Computed values

compound; space group; experiment; method; computed band gap [eV]
rhombohedral Mg3TeO6; R-3, #148; -; HSE; 5.2
SnS; Cmmm; SnS (orthorhombic, Pnma): band gap 1.09 eV (300 K, direct); HSE; 0.0
BiCH3Cl2; Cm; -; HSE; 3.2
KAu3S2; P63/mmc; -; HSE; 1.8
rhombohedral SrCS3; R3c, #161; -; r2SCAN+rVV10; 1.2
tetragonal CsInSi2S6; I4/mcm, #140; -; HSE; 2.9
orthorhombic SrBeSi; Immm, #71; -; r2SCAN+rVV10; 0.0
rhombohedral KBiO2; R-3m, #166; -; G0W0 with spin-orbit coupling; 1.7